{"compound": "WPt₈(001) slab", "space_group": "I4/mmm, No. 139", "system": "film thickness 3.9 Å", "method": "optPBE-vdW", "work function [eV]": 5.76}
{"compound": "Ti₆Ta₂Mo(112̄0) slab", "space_group": "P3̄, No. 147", "system": "film thickness 15.7 Å", "method": "r2SCAN+SOC", "work function [eV]": 3.49}
{"compound": "Ca₃PtAl₃Sn₂", "system": "(101̄0)-oriented slab, approximately 12 Å thick, indexed in the ordered unit cell, with Mg on the outermost Ca sites", "method": "mBEEF", "work function [eV]": 4.34}
{"compound": "V₂Ru₂Ga(010) slab", "space_group": "Cmcm, No. 63", "system": "film thickness 10.6 Å", "method": "r2SCAN+SOC", "work function [eV]": 5.05}